ZnTe (zinc telluride) (F-43m), under [111] uniaxial tensile stress
functional: r²SCAN
distance between the Zn-Te neighbours that the load stretches most (at 0% tensile strain): 2.648 Å
distance between the Zn-Te neighbours that the load stretches most (at 1% tensile strain): 2.662 Å
distance between the Zn-Te neighbours that the load stretches most (at 2.5% tensile strain): 2.683 Å
distance between the Zn-Te neighbours that the load stretches most (at 5% tensile strain): 2.727 Å
distance between the Zn-Te neighbours that the load stretches most (at 7.5% tensile strain): 2.777 Å
distance between the Zn-Te neighbours that the load stretches most (at 10% tensile strain): 2.842 Å